Task: estimate the r²SCAN+rVV10//rev-vdW-DF2 result for the reaction Ru(C6H6)(chd)* → Ru(chd)* + C6H6* on Al-terminated RuAl(100) precovered with 22.3 Ru per nm² (1.61 nm² cell, chd: 1,3-cyclohexadiene) (remark: the same calculation in rev-vdW-DF2 missed its lab check on clean surfaces' barriers; the saddle has no imaginary mode on a rigid slab; the program warned about an electronic state; the search may have missed a lower arrangement of the layer; an earlier saddle may be higher; it binds differently on the clean surface; the clean surface's value is doubtful).
Answer: change in transition-state energy from the clean surface, with both energies relative to the gas -7.78 eV

Task: estimate the r²SCAN+rVV10 result for a C atom (in C3H8AlO2; bonded to 3 H and C; one of 2 alike) of the adsorbed product of the step O-AlMe(OiPr)* + H2O → O-Al(OH)(OiPr)* + CH4 (earlier: AlMe2(OiPr) monomer binds at O-H and loses Me as CH4) on monoclinic HfO₂(1̄11) hydroxylated to 2.3 bridged and 2.3 terminal OH groups/nm² (areal coverage of 0.76 per square nanometer) (remark: the product may have lower forms).
Answer: C-H bond distance 1.09 Å, length of the C–C bond 1.51 Å and height above the topmost non-hydrogen atom of the adsorbate-free surface 1.8 Å

Q: What does r²SCAN molecular dynamics give for the recoil ejection of As from the surface of bare (110)-oriented In₀.₅Ga₀.₅As surface (As given 7.593 eV along the outward surface normal, 2 As-Ga and 1 As-In bonds to the rest of the surface, Δz = 0.18 Å below the highest atom, 1.46 nm² cell, 0 K, single run)?
A: The F_restoring on As at t = 138.56 fs is 0.54 eV/Å and the F_restoring on As at t = 174.14 fs is 0.28 eV/Å.

Q: What does r²SCAN give for Sn_i in a-SiOCN:H (11% H) (charge state q = +1, electron chemical potential at midgap, average over the cells' most stable sites) (remark: not checked against measurements; the glass is a bond-switching model)?
A: The E_sol (ref. bulk Sn) is 2.30 eV and the solution energy relative to a free Sn atom is -0.83 eV.